Simulation summary

When YAg3P2S8 [C2/c] is calculated with r²SCAN, the vibrational free energy (50 K) is 40 meV/atom, the vibrational free energy (100 K) is 36 meV/atom, the vibrational free energy (200 K) is 16 meV/atom, the vibrational free energy (298 K) is -13 meV/atom, the vibrational free energy (600 K) is -142 meV/atom and the vibrational free energy (1000 K) is -372 meV/atom.

When orthorhombic La3ScO6 [Cmc2_1] is calculated with r²SCAN, the vibrational free energy (50 K) is 53 meV/atom, the vibrational free energy (100 K) is 51 meV/atom, the vibrational free energy (200 K) is 39 meV/atom, the vibrational free energy (298 K) is 18 meV/atom, the vibrational free energy (600 K) is -83 meV/atom and the vibrational free energy (1000 K) is -275 meV/atom.

When SrCo2(PO4)2 [P-1] is calculated with r²SCAN+U, the vibrational free energy (50 K) is 84 meV/atom, the vibrational free energy (100 K) is 82 meV/atom, the vibrational free energy (200 K) is 72 meV/atom, the vibrational free energy (298 K) is 56 meV/atom, the vibrational free energy (600 K) is -27 meV/atom and the vibrational free energy (1000 K) is -189 meV/atom.

When α-Ti is calculated with r²SCAN, the vibrational free energy (50 K) is 35 meV/atom, the vibrational free energy (100 K) is 33 meV/atom, the vibrational free energy (200 K) is 18 meV/atom, the vibrational free energy (298 K) is -8 meV/atom, the vibrational free energy (600 K) is -129 meV/atom and the vibrational free energy (1000 K) is -349 meV/atom.

We ran r²SCAN+U+rVV10 on monoclinic MgV8O20 [Pm] and found that its vibrational free energy (50 K) is 77 meV/atom, its vibrational free energy (100 K) is 76 meV/atom, its vibrational free energy (200 K) is 67 meV/atom, its vibrational free energy (298 K) is 52 meV/atom, its vibrational free energy (600 K) is -28 meV/atom and its vibrational free energy (1000 K) is -189 meV/atom.

We ran r²SCAN on hexagonal In2(HPO3)3 [P6_3/m] and found that its vibrational free energy (50 K) is 118 meV/atom, its vibrational free energy (100 K) is 117 meV/atom, its vibrational free energy (200 K) is 108 meV/atom, its vibrational free energy (298 K) is 93 meV/atom, its vibrational free energy (600 K) is 20 meV/atom and its vibrational free energy (1000 K) is -125 meV/atom.

When hexagonal Ba3CoSb2O9 [P6_3/mmc] is calculated with r²SCAN+U, the vibrational free energy (50 K) is 55 meV/atom, the vibrational free energy (100 K) is 53 meV/atom, the vibrational free energy (200 K) is 39 meV/atom, the vibrational free energy (298 K) is 18 meV/atom, the vibrational free energy (600 K) is -87 meV/atom and the vibrational free energy (1000 K) is -282 meV/atom.

We ran r²SCAN on trigonal KNaTeO3·3H2O [P31c] and found that its vibrational free energy (50 K) is 159 meV/atom, its vibrational free energy (100 K) is 157 meV/atom, its vibrational free energy (200 K) is 148 meV/atom, its vibrational free energy (298 K) is 132 meV/atom, its vibrational free energy (600 K) is 55 meV/atom and its vibrational free energy (1000 K) is -91 meV/atom.

When hexagonal AlTe [P6_3/mmc] is calculated with r²SCAN+rVV10, the vibrational free energy (50 K) is 33 meV/atom, the vibrational free energy (100 K) is 28 meV/atom, the vibrational free energy (200 K) is 7 meV/atom, the vibrational free energy (298 K) is -24 meV/atom, the vibrational free energy (600 K) is -163 meV/atom and the vibrational free energy (1000 K) is -405 meV/atom.

When trigonal BaInCrF6 [P3m1] is calculated with r²SCAN+U, the vibrational free energy (50 K) is 42 meV/atom, the vibrational free energy (100 K) is 38 meV/atom, the vibrational free energy (200 K) is 20 meV/atom, the vibrational free energy (298 K) is -7 meV/atom, the vibrational free energy (600 K) is -132 meV/atom and the vibrational free energy (1000 K) is -355 meV/atom.

When monoclinic CaTiO3 [P2_1/c] is calculated with r²SCAN, the vibrational free energy (50 K) is 69 meV/atom, the vibrational free energy (100 K) is 67 meV/atom, the vibrational free energy (200 K) is 59 meV/atom, the vibrational free energy (298 K) is 44 meV/atom, the vibrational free energy (600 K) is -38 meV/atom and the vibrational free energy (1000 K) is -203 meV/atom.

When rhombohedral CdAlSbS [R3m] is calculated with r²SCAN+rVV10, the vibrational free energy (50 K) is 34 meV/atom, the vibrational free energy (100 K) is 29 meV/atom, the vibrational free energy (200 K) is 9 meV/atom, the vibrational free energy (298 K) is -22 meV/atom, the vibrational free energy (600 K) is -158 meV/atom and the vibrational free energy (1000 K) is -397 meV/atom.

We ran r²SCAN on epsilon-Co [P4_132] and found that its vibrational free energy (50 K) is 35 meV/atom, its vibrational free energy (100 K) is 32 meV/atom, its vibrational free energy (200 K) is 16 meV/atom, its vibrational free energy (298 K) is -10 meV/atom, its vibrational free energy (600 K) is -134 meV/atom and its vibrational free energy (1000 K) is -356 meV/atom.

When monoclinic NaAlW2O8 [C2/c] is calculated with r²SCAN, the vibrational free energy (50 K) is 74 meV/atom, the vibrational free energy (100 K) is 72 meV/atom, the vibrational free energy (200 K) is 61 meV/atom, the vibrational free energy (298 K) is 43 meV/atom, the vibrational free energy (600 K) is -47 meV/atom and the vibrational free energy (1000 K) is -220 meV/atom.

When Tm2Ti2O7 [Fd-3m] is calculated with r²SCAN, the vibrational free energy (50 K) is 63 meV/atom, the vibrational free energy (100 K) is 60 meV/atom, the vibrational free energy (200 K) is 49 meV/atom, the vibrational free energy (298 K) is 29 meV/atom, the vibrational free energy (600 K) is -66 meV/atom and the vibrational free energy (1000 K) is -248 meV/atom.

We ran r²SCAN on monoclinic MgIn2F8 [C2/m] and found that its vibrational free energy (50 K) is 53 meV/atom, its vibrational free energy (100 K) is 51 meV/atom, its vibrational free energy (200 K) is 39 meV/atom, its vibrational free energy (298 K) is 19 meV/atom, its vibrational free energy (600 K) is -81 meV/atom and its vibrational free energy (1000 K) is -272 meV/atom.